DFT results

Calculations on Au⁻ production from gas-phase AuBr by electron attachment with Br atom loss with PBE0-D3(BJ)//ωB97X-D3(BJ) (remark: not checked against measurements; includes a large, rough spin-orbit shift) yield a reaction threshold energy from thermochemistry at 0 K of 0.55 eV.
Calculations on the loss of O⁻ from NbO(OH) on gas-phase electron attachment to leave neutral Nb(OH) with r2SCAN-D4//ωB97X-D3(BJ) (remark: not checked against measurements) yield a reaction threshold energy from thermochemistry at 0 K of 6.03 eV.
With PBE0-D3(BJ)//ωB97X-D3(BJ), we obtain for the electron-induced breakup of a free Bi(OH) molecule into atomic bismuth, the OH⁺ cation and 2 outgoing electrons (remark: not checked against measurements) a reaction threshold energy from thermochemistry at 0 K of 15.66 eV.
With B2GP-PLYP-D3(BJ)//ωB97X-D3(BJ), we obtain for the gas-phase ion-pair formation e⁻ + WPhCl5 → WCl5⁻ + Ph⁺ + e⁻ (remark: not checked against measurements) a reaction threshold energy from thermochemistry at 0 K of 6.72 eV.